{"formula": "RhCsSe2", "sg": "R-3m, no. 166", "xc": "DFT (PBEsol)", "elastic stiffness c13 [GPa]": 36.80, "elastic stiffness c33 [GPa]": 77.65, "elastic stiffness c44 [GPa]": 31.91, "Poisson's ratio (Hill)": 0.274, "polycrystalline longitudinal sound velocity [km s⁻¹]": 3.899, "speed of sound (shear waves, polycrystal) [km s⁻¹]": 2.176}
{"formula": "hexagonal close-packed barium", "experimental value": "Ba (Im-3m): longitudinal speed of sound 2080 m/s (295 K)", "xc": "DFT (PBEsol)", "elastic stiffness c13 [GPa]": 1.02, "elastic stiffness c33 [GPa]": 21.15, "elastic stiffness c44 [GPa]": 5.49, "polycrystalline longitudinal sound velocity [km s⁻¹]": 1.915}
{"formula": "TiSi2C3", "sg": "P3m1, no. 156", "xc": "HSE06 hybrid DFT", "elastic stiffness c13 [GPa]": 91.87, "elastic stiffness c33 [GPa]": 451.7, "elastic stiffness c44 [GPa]": 41.76, "Poisson's ratio (Hill)": 0.306}
{"formula": "Ni2RhTa", "sg": "P4/mmm, no. 123", "xc": "r2SCAN meta-GGA", "elastic stiffness c13 [GPa]": 182.9, "elastic stiffness c33 [GPa]": 361.6, "elastic stiffness c44 [GPa]": 151.1, "Poisson's ratio (Hill)": 0.292, "polycrystalline longitudinal sound velocity [km s⁻¹]": 5.685, "speed of sound (shear waves, polycrystal) [km s⁻¹]": 3.079}
{"formula": "Ni2TaMg", "sg": "P4/mmm, no. 123", "xc": "DFT (PBEsol)", "elastic stiffness c13 [GPa]": 72.84, "elastic stiffness c33 [GPa]": 170.9, "elastic stiffness c44 [GPa]": 51.92, "direction-averaged ω_p [eV]": 4.509, "ab-plane unscreened plasma frequency [eV]": 4.625, "unscreened plasma frequency along c [eV]": 4.266}
{"formula": "CaCdOS", "sg": "P63mc", "xc": "HSE06 hybrid DFT", "elastic stiffness c13 [GPa]": 46.49, "elastic stiffness c33 [GPa]": 112.0, "elastic stiffness c44 [GPa]": 29.26, "Poisson's ratio (Hill)": 0.304, "polycrystalline longitudinal sound velocity [km s⁻¹]": 5.097, "speed of sound (shear waves, polycrystal) [km s⁻¹]": 2.705}
{"formula": "GaInCdTe4", "sg": "I-4, no. 82", "xc": "r2SCAN meta-GGA", "elastic stiffness c13 [GPa]": 21.13, "elastic stiffness c33 [GPa]": 41.67, "elastic stiffness c44 [GPa]": 21.55, "Poisson's ratio (Hill)": 0.258, "polycrystalline longitudinal sound velocity [km s⁻¹]": 2.984, "speed of sound (shear waves, polycrystal) [km s⁻¹]": 1.705}
{"formula": "Ga2ZnLu", "sg": "P4/mmm, no. 123", "xc": "DFT (PBEsol)", "elastic stiffness c13 [GPa]": 51.03, "elastic stiffness c33 [GPa]": 161.0, "elastic stiffness c44 [GPa]": 66.56, "direction-averaged ω_p [eV]": 6.008, "ab-plane unscreened plasma frequency [eV]": 5.916, "unscreened plasma frequency along c [eV]": 6.188}